DFT results

monoclinic MoAl₄ in Cm, No. 8
functional: DFT-r2SCAN
avg. distance from Mo to its 10 NNs: 2.696 Å